According to r2SCAN+rVV10, a Si atom (bonded to 2 H and 2 Cl) of intact adsorbed SiH2Cl2 on bare a-InGaZnO4 (coverage 0.86 per nm²) (remark: one small patch, and a learned potential made the glass; at best metastable, as a reacted form is lower) has a shortest bond length Si-H of 1.46 Å, a longest bond length Si-H of 1.47 Å, a shortest bond length Si-Cl of 2.06 Å, a longest bond length Si-Cl of 2.10 Å and a height above the adsorbate-free surface's top heavy atom of 1.4 Å.